Task: estimate the harmonic transition-state theory on r²SCAN+rVV10//rev-vdW-DF2 result for the reaction CCC(CH3)CO* + O* → CCC(CH2)CO* + OH* on Ru(10-15) (remark: the same calculation in rev-vdW-DF2 missed its lab check on barriers).
Answer: common logarithm of the rate constant of the forward reaction in s⁻¹ per site, at 200 °C and unit coverages -1.5, common logarithm of the rate constant of the forward reaction in s⁻¹ per site, at 300 °C and unit coverages 0.8, common logarithm of the rate constant of the forward reaction in s⁻¹ per site, at 400 °C and unit coverages 2.5 and log10 kb (s⁻¹ per site, unit coverages) at 300 °C 4.0